Computed values

Compound & Space group & System & Method & Remark & Result \\
\hline
AuSn$_{2}$ (111) & Fm$\bar{3}$m & film thickness 7.7 Å & DFT (LDA) & doubtful: it includes the strain energy of another functional's geometry & surface energy 0.53 J/m2 \\
ZrCuSi$_{2}$ & P4/nmm & aluminum-on-silicon substitution (8-fold site), substitution level 1/16 & DFT (PBEsol) & - & substitution energy 0.61 eV \\